Relaxed structures from a DFT study of interstitial O near the interface of orthorhombic Hf0.5Zr0.5O2(100) on amorphous SiO2

They can include metastable forms and reference structures, such as a clean host or a free molecule. Learned potentials proposed many of the starting structures, and made any amorphous part.

A periodic cell (Hf25O175Si37Zr25, charge -1, net moment 1 μB), relaxed in r2SCAN:
262
Lattice="11.3069 0 0 0.0483 11.343 0 0 0 25.8547" pbc="T T T"
O 10.808 10.427 0.038
O 5.076 10.049 0.063
O 6.713 1.005 0.209
O 2.971 6.008 0.182
O 5.774 7.232 0.224
O 9.268 1.907 0.297
O 0.266 6.726 0.393
O 2.352 10.921 0.369
O 4.774 3.989 0.457
Zr 2.373 1.81 0.881
Zr 9.064 4.111 0.983
Hf 1.059 4.936 0.951
Hf 7.864 7.445 1.043
Zr 11.213 8.648 1.081
Zr 4.724 5.722 1.341
Zr 6.814 10.608 1.313
Hf 10.459 0.658 1.423
Hf 5.873 2.689 1.412
Hf 3.503 9.583 1.377
O 4.189 1.477 1.795
O 10.925 3.619 1.804
O 1.835 8.444 1.83
O 8.757 10.808 1.823
O 6.7 5.894 1.904
O 2.024 3.409 2.432
O 0.937 1.075 2.498
O 7.673 3.235 2.473
O 9.813 7.902 2.498
O 5.272 10.149 2.549
O 8.97 5.452 2.619
O 4.201 7.9 2.556
O 3.229 5.583 2.684
O 11.029 10.212 2.65
O 6.43 1.042 2.807
O 7.357 8.679 2.755
O 5.256 3.962 3.038
O 0.713 6.086 2.954
O 2.963 10.682 3.082
O 9.796 1.617 3.17
Zr 2.399 7.311 3.54
Zr 0.256 2.853 3.624
Zr 9.248 9.646 3.622
Zr 4.621 0.543 3.709
Zr 7.111 5.047 3.686
Hf 10.262 6.324 3.938
Hf 7.96 1.763 4.031
Hf 3.403 4.071 4.024
Hf 5.626 8.571 3.971
Hf 1.175 10.889 4.008
O 5.818 6.511 4.441
O 3.447 1.983 4.487
O 10.338 4.211 4.55
O 1.215 8.765 4.48
O 8.041 11.034 4.522
O 9.534 8.082 5.036
O 0.483 1.286 5.075
O 7.294 3.497 5.106
O 2.731 5.814 5.126
O 5.029 10.322 5.088
O 8.469 5.807 5.222
O 3.92 8.072 5.218
O 10.688 10.372 5.245
O 1.664 3.552 5.254
O 6.134 1.262 5.362
O 6.948 8.776 5.637
O 4.674 4.24 5.73
O 0.14 6.506 5.718
O 2.434 11.067 5.733
O 9.143 1.977 5.8
Zr 0.061 8.601 6.237
Zr 2.29 1.8 6.308
Zr 9.124 4.061 6.296
Zr 4.561 6.333 6.252
Zr 6.847 10.858 6.29
Hf 10.364 0.611 6.62
Hf 1.344 5.143 6.641
Hf 8.123 7.405 6.576
Hf 3.63 9.668 6.611
Hf 5.857 2.868 6.679
O 6.421 6.212 7.099
O 1.914 8.525 7.114
O 4.125 1.727 7.205
O 10.949 3.957 7.189
O 8.674 10.816 7.175
O 0.818 1.118 7.638
O 9.877 7.948 7.638
O 3.138 5.646 7.696
O 5.395 10.221 7.684
O 7.622 3.426 7.75
O 8.779 5.681 7.84
O 4.275 7.97 7.848
O 11.036 10.201 7.823
O 6.521 1.151 7.996
O 1.986 3.383 7.953
O 0.746 6.261 8.349
O 7.499 8.556 8.311
O 9.761 1.738 8.448
O 5.233 3.946 8.435
O 3.053 10.798 8.384
Zr 6.938 5.222 8.906
Zr 2.5 7.428 8.867
Zr 9.208 9.736 8.882
Zr 4.736 0.634 8.975
Zr 0.17 2.885 8.967
Hf 1.203 10.835 9.148
Hf 10.203 6.429 9.173
Hf 3.413 4.047 9.343
Hf 5.691 8.71 9.286
Hf 7.924 1.934 9.358
O 1.21 8.774 9.648
O 5.686 6.612 9.681
O 10.301 4.366 9.827
O 3.514 1.969 9.993
O 8.268 11.278 9.969
O 0.605 1.212 10.151
O 9.605 8.16 10.233
O 2.72 5.829 10.264
O 5.135 10.461 10.289
O 7.289 3.715 10.436
O 8.402 5.992 10.397
O 10.703 10.386 10.362
O 3.887 8.207 10.542
O 1.59 3.553 10.642
O 6.179 1.464 10.65
O 7.024 8.961 10.933
O 11.309 6.561 11.021
O 4.649 4.302 11.062
O 2.262 10.852 11.132
O 9.161 2.222 11.157
Zr 0.147 8.68 11.445
Zr 2.176 1.569 11.53
Zr 9.041 4.298 11.497
Zr 4.458 6.409 11.45
Hf 10.018 0.438 11.666
Zr 6.755 10.975 11.691
Hf 8.246 7.579 11.827
Hf 1.232 5.284 11.857
Hf 5.912 3.065 12.121
O 6.394 6.393 12.159
O 1.843 8.251 12.294
Hf 3.378 9.526 12.288
O 10.865 4.017 12.528
O 8.487 11.128 12.594
O 0.268 1.508 12.654
O 3.003 5.835 12.844
O 9.893 8.221 12.884
O 11.001 10.361 12.939
O 3.489 1.031 12.975
O 8.793 5.84 12.989
O 5.175 10.412 13.108
O 6.102 1.293 13.164
O 7.463 3.836 13.248
O 4.627 7.766 13.186
O 1.898 3.312 13.279
Si 0.283 2.908 13.436
O 7.298 8.323 13.523
O 4.547 3.464 13.596
Si 6.121 7.266 13.569
Si 4.802 0.529 13.797
O 0.791 5.888 13.784
Si 10.343 9.323 14.01
Si 7.836 5.185 14.149
O 2.717 9.899 14.155
Si 2.27 6.161 14.329
Si 3.169 3.552 14.39
O 6.517 6.061 14.627
O 0.311 8.762 14.818
O 11.057 2.757 14.907
O 9.212 9.655 15.12
O 2.887 4.927 15.187
O 2.537 7.483 15.195
Si 1.885 8.973 15.164
O 4.757 0.696 15.425
O 2.864 2.39 15.483
O 8.746 5.01 15.47
O 0.378 0.349 15.958
Si 11.091 1.823 16.225
Si 4.107 1.87 16.371
O 9.567 7.397 16.403
O 5.08 3.181 16.524
O 9.543 1.616 16.643
Si 9.238 8.979 16.609
Si 9.456 5.813 16.698
O 1.804 9.601 16.679
O 10.846 5.064 17.069
Si 0.565 10.543 17.123
O 0.573 2.683 17.347
O 7.524 3.129 17.318
O 7.814 9.148 17.417
O 10.47 9.729 17.374
Si 6.055 3.622 17.739
O 3.668 1.464 17.881
Si 8.718 2.227 17.887
O 6.103 5.204 18.119
O 8.645 5.642 18.063
Si 11.117 3.87 18.152
O 0.818 0.051 18.467
O 8.068 1.014 18.718
O 9.754 3.164 18.724
Si 7.098 8.935 18.89
O 5.58 2.792 19.041
Si 7.357 5.839 18.973
O 5.485 9.095 19.161
Si 4.261 1.907 19.346
O 7.323 7.402 19.32
O 0.687 4.394 19.378
O 1.285 6.962 19.699
O 7.821 9.985 19.883
Si 0.328 11.03 19.949
Si 8.448 0.101 19.995
O 0.567 9.451 20.045
O 4.682 0.574 20.121
O 10.076 11.314 20.074
O 7.538 5.013 20.34
O 3.341 2.737 20.404
Si 1.239 5.498 20.398
O 3.091 8.797 20.38
Si 1.554 8.313 20.562
Si 4.699 8.838 20.588
O 2.743 5.184 20.865
O 1.01 0.56 21.067
O 5.162 4.421 21.25
O 7.965 0.869 21.305
O 5.171 7.465 21.308
Si 3.639 3.984 21.438
Si 4.653 0.208 21.706
Si 6.691 4.654 21.668
O 0.352 5.569 21.75
O 5.079 9.991 21.663
O 1.07 8.047 22.084
O 7.288 3.284 22.261
O 3.221 0.419 22.366
Si 7.22 1.687 22.448
Si 1.649 0.742 22.535
O 5.699 1.141 22.52
O 6.724 5.901 22.706
Si 5.552 7.026 22.83
Si 0.556 6.725 22.886
O 3.405 3.73 23.022
O 1.408 2.245 23.08
O 4.291 6.357 23.596
O 1.069 11.073 23.603
O 10.489 6.743 23.713
O 5.979 8.339 23.676
O 8.026 1.401 23.82
O 1.769 6.45 23.901
Si 2.519 2.891 24.1
Si 3.14 6.836 24.653
O 3.303 1.75 24.917
O 1.076 9.106 25.11
O 3.679 8.313 25.154
Si 5.565 8.626 25.226
Si 1 10.888 25.218
Si 7.874 1.881 25.33
Si 10.168 6.402 25.288
O 1.858 3.617 25.442
O 10.654 4.751 25.531
O 7.349 3.37 25.702
O 0.593 1.151 25.786
O 8.599 5.839 25.762
O 9.592 7.944 25.792
O 7.219 9.083 25.844

A periodic cell (Hf25O175Si37Zr25, charge -1, net moment 1 μB), relaxed in r2SCAN:
262
Lattice="11.3069 0 0 0.0483 11.343 0 0 0 25.8547" pbc="T T T"
O 5.205 7.3 0.05
O 10.788 10.474 0.057
O 6.735 0.987 0.184
O 2.897 5.967 0.164
O 7.297 8.837 0.236
O 9.283 1.904 0.268
O 4.832 4.028 0.422
O 0.275 6.71 0.407
O 2.362 10.923 0.367
Zr 2.378 1.785 0.859
Zr 9.095 4.085 0.934
Hf 1.087 4.929 0.933
Zr 11.293 8.69 1.031
Hf 3.518 9.469 1.211
Zr 4.685 5.774 1.292
Zr 6.85 10.62 1.321
Hf 10.486 0.673 1.414
Hf 5.882 2.71 1.38
Hf 8.243 7.368 1.393
O 4.22 1.505 1.768
O 10.91 3.628 1.802
O 8.767 10.806 1.838
O 6.626 6.143 1.912
O 1.847 8.428 1.867
O 7.68 3.293 2.438
O 2.026 3.411 2.423
O 0.947 1.095 2.49
O 9.905 7.919 2.538
O 5.295 10.109 2.461
O 8.924 5.572 2.579
O 4.196 7.906 2.592
O 11.056 10.232 2.647
O 3.231 5.588 2.676
O 6.461 1.022 2.781
O 7.459 8.706 2.921
O 5.279 3.987 3.015
O 0.723 6.064 2.979
O 2.99 10.677 3.021
O 9.79 1.637 3.163
Zr 4.601 0.522 3.646
Zr 0.267 2.859 3.616
Zr 2.414 7.322 3.559
Zr 7.072 5.085 3.655
Zr 9.29 9.702 3.676
Hf 7.96 1.794 4.024
Hf 3.411 4.079 4.009
Hf 10.309 6.312 3.987
Hf 5.641 8.572 3.96
Hf 1.224 10.887 3.978
O 3.469 1.982 4.46
O 10.323 4.234 4.522
O 5.816 6.516 4.47
O 1.231 8.778 4.495
O 8.088 11.082 4.548
O 5.055 10.327 5.045
O 0.502 1.289 5.054
O 7.295 3.534 5.081
O 2.744 5.816 5.133
O 9.562 8.097 5.053
O 1.674 3.558 5.241
O 8.462 5.827 5.212
O 3.934 8.08 5.237
O 10.715 10.39 5.253
O 6.154 1.281 5.35
O 4.678 4.243 5.72
O 0.158 6.514 5.735
O 6.946 8.793 5.673
O 2.471 11.078 5.71
O 9.153 2.008 5.791
Zr 2.304 1.803 6.289
Zr 9.115 4.083 6.292
Zr 4.57 6.341 6.264
Zr 0.075 8.623 6.252
Zr 6.855 10.878 6.285
Hf 10.369 0.632 6.611
Hf 8.129 7.422 6.578
Hf 3.65 9.675 6.602
Hf 5.862 2.878 6.666
Hf 1.365 5.141 6.651
O 6.43 6.223 7.107
O 1.929 8.546 7.123
O 4.135 1.737 7.194
O 10.953 3.967 7.172
O 8.683 10.832 7.179
O 0.827 1.129 7.617
O 9.889 7.96 7.647
O 7.627 3.437 7.739
O 3.149 5.654 7.706
O 5.4 10.235 7.67
O 8.787 5.693 7.839
O 11.044 10.216 7.822
O 1.995 3.393 7.946
O 4.284 7.981 7.856
O 6.531 1.16 7.993
O 7.512 8.567 8.326
O 9.769 1.749 8.443
O 5.24 3.954 8.432
O 0.756 6.267 8.352
O 3.062 10.814 8.376
Zr 6.943 5.231 8.907
Zr 2.508 7.44 8.874
Zr 9.219 9.747 8.882
Zr 4.744 0.645 8.966
Zr 0.176 2.895 8.957
Hf 1.215 10.841 9.143
Hf 10.211 6.439 9.175
Hf 3.422 4.056 9.345
Hf 5.701 8.718 9.286
Hf 7.931 1.942 9.355
O 1.212 8.781 9.649
O 5.693 6.621 9.686
O 10.305 4.372 9.823
O 3.525 1.979 9.992
O 8.282 11.289 9.978
O 0.626 1.223 10.13
O 9.61 8.171 10.239
O 2.728 5.839 10.268
O 5.151 10.473 10.273
O 7.297 3.721 10.43
O 8.409 5.999 10.4
O 10.714 10.397 10.362
O 3.892 8.22 10.548
O 6.188 1.472 10.648
O 1.598 3.562 10.637
O 7.024 8.966 10.944
O 11.314 6.567 11.022
O 4.656 4.31 11.062
O 2.267 10.854 11.13
O 9.166 2.228 11.156
Zr 0.148 8.688 11.446
Zr 2.183 1.573 11.522
Zr 9.046 4.303 11.498
Zr 4.462 6.42 11.453
Hf 10.008 0.438 11.667
Zr 6.754 10.981 11.691
Hf 8.248 7.583 11.833
Hf 1.238 5.29 11.856
Hf 5.913 3.067 12.117
O 6.397 6.401 12.162
O 1.842 8.252 12.298
Hf 3.372 9.529 12.3
O 10.871 4.02 12.522
O 0.272 1.508 12.634
O 8.483 11.132 12.602
O 3.01 5.837 12.847
O 9.898 8.217 12.887
O 10.997 10.361 12.944
O 3.485 1.024 12.976
O 8.791 5.84 12.999
O 5.176 10.412 13.107
O 6.099 1.294 13.161
O 7.459 3.837 13.244
O 4.628 7.772 13.191
O 1.903 3.309 13.274
Si 0.288 2.904 13.423
O 7.303 8.323 13.532
O 4.548 3.457 13.595
Si 6.121 7.271 13.573
Si 4.801 0.529 13.797
O 0.797 5.885 13.784
Si 10.345 9.317 14.015
Si 7.826 5.184 14.151
O 2.715 9.895 14.169
Si 2.275 6.156 14.332
Si 3.17 3.544 14.39
O 6.507 6.06 14.627
O 0.311 8.754 14.824
O 11.061 2.738 14.89
O 9.211 9.641 15.123
O 2.889 4.919 15.188
O 2.538 7.476 15.203
Si 1.883 8.965 15.177
O 4.756 0.691 15.426
O 2.862 2.382 15.482
O 8.717 4.998 15.484
O 0.371 0.324 15.957
Si 11.09 1.803 16.206
Si 4.098 1.857 16.377
O 9.53 7.378 16.43
O 5.07 3.166 16.545
O 9.537 1.607 16.61
Si 9.222 8.968 16.613
Si 9.43 5.791 16.716
O 1.795 9.587 16.694
O 10.827 5.04 17.055
Si 0.55 10.526 17.132
O 0.572 2.664 17.327
O 7.515 3.089 17.331
O 7.795 9.166 17.407
O 10.459 9.706 17.382
Si 6.051 3.584 17.763
O 3.652 1.44 17.883
Si 8.723 2.191 17.873
Si 11.11 3.845 18.133
O 8.643 5.592 18.096
O 6.103 5.16 18.161
O 0.783 0.039 18.474
O 8.107 0.954 18.691
O 9.759 3.124 18.714
Si 7.09 8.931 18.88
Si 7.352 5.821 19.001
O 5.58 2.732 19.053
O 5.481 9.094 19.165
O 0.684 4.378 19.349
O 7.319 7.394 19.278
Si 4.241 1.874 19.354
O 1.277 6.951 19.698
O 7.822 9.957 19.891
Si 8.454 0.07 19.996
Si 0.332 11.021 19.971
O 4.644 0.537 20.134
O 0.615 9.452 20.088
O 10.075 11.266 20.135
O 3.32 2.717 20.402
O 7.523 5.067 20.412
Si 1.192 5.483 20.387
O 3.116 8.738 20.413
Si 1.571 8.281 20.588
Si 4.721 8.82 20.6
O 2.675 5.155 20.906
O 1.016 0.592 21.056
O 5.123 4.424 21.177
O 7.93 0.872 21.27
O 5.256 7.47 21.315
Si 3.614 3.97 21.431
Si 4.638 0.179 21.722
Si 6.626 4.644 21.689
O 0.244 5.558 21.697
O 5.087 9.968 21.689
O 1.083 7.987 22.105
O 7.229 3.267 22.256
O 3.208 0.38 22.383
Si 7.197 1.67 22.433
Si 1.645 0.747 22.532
O 5.684 1.113 22.53
O 6.577 5.811 22.811
Si 0.491 6.671 22.866
Si 5.515 7.045 22.865
O 3.455 3.734 23.031
O 1.446 2.259 23.069
O 4.122 6.618 23.553
O 1.034 11.086 23.586
O 10.422 6.746 23.697
O 6.163 8.29 23.697
O 8.034 1.381 23.788
O 1.654 6.288 23.901
Si 2.557 2.888 24.099
Si 2.952 6.894 24.671
O 3.344 1.745 24.908
O 1.037 9.103 25.092
O 3.033 8.438 25.196
Si 0.991 10.856 25.197
Si 7.89 1.868 25.297
Si 10.192 6.399 25.282
Si 5.901 8.58 25.26
O 1.874 3.58 25.447
O 10.67 4.74 25.494
O 7.373 3.361 25.658
O 0.613 1.151 25.771
O 8.63 5.859 25.815
O 9.658 7.95 25.829
O 5.173 9.951 25.757

A periodic cell (Hf25O175Si37Zr25, charge +2, net moment 2 μB), relaxed in r2SCAN:
262
Lattice="11.3069 0 0 0.0483 11.343 0 0 0 25.8547" pbc="T T T"
O 11.029 10.377 0.043
O 2.828 5.955 0.062
O 6.723 1.085 0.176
O 4.705 7.751 0.219
O 9.287 1.916 0.3
O 7.152 8.822 0.293
O 2.361 10.795 0.316
O 4.856 4.161 0.421
O 0.301 6.753 0.351
Zr 9.089 4.133 0.947
Zr 2.412 1.851 0.964
Hf 1.052 4.946 0.969
Zr 11.302 8.659 1.129
Zr 4.616 5.911 1.263
Zr 6.849 10.73 1.293
Hf 10.465 0.653 1.44
Hf 5.893 2.811 1.365
Hf 8.231 7.423 1.393
Hf 3.615 9.536 1.37
O 4.252 1.585 1.799
O 10.896 3.682 1.842
O 6.554 6.25 1.839
O 1.921 8.427 1.762
O 8.788 10.763 1.758
O 7.681 3.348 2.437
O 0.949 1.106 2.483
O 2.018 3.433 2.451
O 9.94 7.955 2.532
O 5.36 10.138 2.498
O 3.196 5.617 2.615
O 8.871 5.646 2.586
O 4.168 7.971 2.749
O 11.056 10.253 2.674
O 6.495 1.064 2.761
O 0.703 6.125 2.946
O 5.285 4.036 3.026
O 7.505 8.678 2.998
O 3.026 10.74 3.017
O 9.789 1.633 3.143
Zr 0.257 2.88 3.644
Zr 2.397 7.336 3.62
Zr 4.665 0.584 3.696
Zr 7.051 5.14 3.651
Zr 9.279 9.721 3.716
Hf 7.965 1.847 4.035
Hf 3.427 4.112 4.008
Hf 10.296 6.334 4.008
Hf 5.683 8.603 4.032
Hf 1.238 10.923 4.007
O 3.491 2.02 4.468
O 10.327 4.269 4.521
O 5.834 6.551 4.491
O 1.255 8.824 4.473
O 8.087 11.121 4.543
O 0.506 1.314 5.057
O 7.296 3.589 5.073
O 2.763 5.84 5.101
O 9.576 8.122 5.055
O 5.064 10.372 5.083
O 1.681 3.582 5.243
O 8.475 5.859 5.229
O 6.159 1.327 5.334
O 3.962 8.104 5.32
O 10.733 10.414 5.272
O 4.675 4.272 5.723
O 0.199 6.557 5.706
O 6.968 8.843 5.723
O 2.486 11.107 5.714
O 9.161 2.041 5.782
Zr 2.316 1.831 6.309
Zr 9.108 4.116 6.313
Zr 4.581 6.363 6.306
Zr 0.078 8.655 6.275
Zr 6.859 10.928 6.316
Hf 10.368 0.662 6.63
Hf 8.137 7.444 6.607
Hf 3.66 9.706 6.646
Hf 5.858 2.919 6.68
Hf 1.361 5.16 6.653
O 6.442 6.257 7.123
O 1.92 8.6 7.147
O 4.146 1.764 7.219
O 10.954 4.003 7.177
O 8.686 10.86 7.188
O 0.832 1.152 7.617
O 7.628 3.465 7.738
O 3.136 5.685 7.689
O 9.901 7.981 7.653
O 5.427 10.258 7.733
O 11.037 10.239 7.843
O 8.798 5.717 7.864
O 4.274 8.01 7.905
O 6.533 1.187 7.987
O 1.998 3.418 7.952
O 0.752 6.301 8.341
O 9.773 1.783 8.44
O 5.244 4.001 8.426
O 7.523 8.574 8.361
O 3.073 10.857 8.384
Zr 6.954 5.258 8.931
Zr 2.494 7.448 8.888
Zr 9.213 9.765 8.898
Zr 4.754 0.664 8.997
Zr 0.183 2.925 8.97
Hf 1.222 10.874 9.145
Hf 10.226 6.461 9.206
Hf 5.708 8.732 9.318
Hf 7.938 1.959 9.359
Hf 3.432 4.068 9.358
O 5.704 6.658 9.699
O 1.236 8.809 9.709
O 10.357 4.418 9.869
O 3.547 2.002 10.011
O 8.272 11.298 9.987
O 0.625 1.253 10.131
O 2.739 5.845 10.258
O 9.629 8.193 10.26
O 7.307 3.73 10.421
O 8.429 6.01 10.418
O 10.712 10.423 10.381
O 5.048 10.475 10.394
O 6.196 1.47 10.64
O 1.619 3.559 10.646
O 3.869 8.23 10.568
O 0.098 6.648 11.038
O 7.021 8.999 10.961
O 4.677 4.331 11.06
O 2.259 10.898 11.074
O 9.167 2.236 11.154
Zr 2.184 1.591 11.533
Zr 9.037 4.311 11.527
Zr 4.468 6.422 11.475
Zr 0.116 8.756 11.462
Hf 10.02 0.466 11.691
Zr 6.795 11.003 11.72
Hf 1.219 5.264 11.858
Hf 8.234 7.586 11.853
Hf 5.913 3.07 12.116
Hf 3.552 9.67 12.129
O 6.405 6.4 12.166
O 1.938 8.421 12.387
O 10.867 4.003 12.533
O 0.281 1.494 12.635
O 8.505 11.153 12.636
O 2.987 5.843 12.822
O 3.498 0.873 12.945
O 9.886 8.225 12.878
O 8.791 5.838 13.015
O 10.996 10.346 12.966
O 6.111 1.294 13.155
O 7.451 3.841 13.233
O 4.64 7.78 13.173
O 5.244 10.386 13.18
O 1.889 3.268 13.296
Si 0.268 2.882 13.446
O 7.311 8.315 13.545
O 4.504 3.379 13.558
Si 6.12 7.27 13.588
Si 4.837 0.522 13.822
O 0.797 5.866 13.782
Si 10.32 9.302 14.038
O 2.577 9.808 13.982
Si 7.817 5.178 14.168
Si 2.28 6.117 14.328
Si 3.159 3.495 14.408
O 6.49 6.049 14.629
O 0.279 8.666 14.805
O 10.982 2.674 14.88
Si 1.844 8.888 15.125
O 2.908 4.888 15.173
O 2.562 7.444 15.177
O 9.21 9.633 15.156
O 4.759 0.681 15.439
O 2.852 2.336 15.493
O 8.696 4.97 15.495
O 0.334 0.271 15.96
Si 11.021 1.737 16.202
Si 4.096 1.842 16.405
O 9.523 7.347 16.414
O 5.045 3.167 16.544
O 9.479 1.538 16.627
Si 9.241 8.934 16.642
O 1.849 9.591 16.59
Si 9.423 5.764 16.723
O 10.818 4.997 17.03
Si 0.589 10.476 17.122
O 0.534 2.591 17.298
O 7.487 3.085 17.326
O 10.523 9.625 17.384
O 7.832 9.15 17.453
Si 6.031 3.606 17.757
O 3.666 1.418 17.91
Si 8.678 2.172 17.88
Si 11.095 3.79 18.094
O 6.1 5.187 18.129
O 8.651 5.587 18.113
O 0.945 11.251 18.494
O 8.034 0.969 18.728
O 9.74 3.101 18.696
Si 7.106 8.918 18.917
Si 7.345 5.817 18.999
O 5.547 2.792 19.068
O 5.488 9.075 19.185
O 0.736 4.298 19.271
O 7.328 7.383 19.325
Si 4.253 1.875 19.375
O 1.304 6.891 19.648
O 7.817 9.956 19.932
Si 8.463 0.067 19.994
Si 0.341 10.936 19.965
O 10.095 11.266 20.009
O 4.709 0.553 20.159
O 0.554 9.363 20.175
Si 1.145 5.42 20.321
O 3.308 2.682 20.435
O 7.471 5.027 20.395
O 3.099 8.713 20.406
Si 1.571 8.201 20.573
Si 4.705 8.805 20.599
O 2.562 5.089 21.007
O 1 0.48 21.101
O 5.061 4.447 21.25
O 8.029 0.856 21.313
O 5.22 7.455 21.347
Si 3.565 3.929 21.47
O 0.049 5.516 21.524
Si 4.679 0.164 21.734
Si 6.598 4.62 21.684
O 5.058 9.938 21.707
O 1.143 7.811 22.101
O 7.192 3.243 22.254
O 3.247 0.402 22.399
Si 7.24 1.649 22.438
Si 1.674 0.678 22.538
O 5.75 1.037 22.572
O 6.603 5.803 22.81
Si 0.386 6.517 22.75
Si 5.517 7 22.865
O 1.401 2.157 23.146
O 3.414 3.659 23.077
O 4.139 6.484 23.567
O 1.138 10.974 23.645
O 1.546 5.893 23.713
O 10.391 6.721 23.67
O 8.087 1.416 23.805
O 6.041 8.226 23.807
Si 2.514 2.831 24.146
Si 2.805 6.555 24.433
O 2.54 8.268 24.726
O 1.25 8.582 24.724
O 3.3 1.706 24.992
Si 1.049 11.094 25.24
Si 7.912 1.927 25.293
Si 10.177 6.439 25.267
Si 5.75 8.717 25.305
O 1.873 3.564 25.511
O 10.662 4.779 25.527
O 7.407 3.427 25.654
O 5.138 10.165 25.738
O 0.603 1.242 25.806
O 8.629 5.916 25.824
O 9.678 8.01 25.83
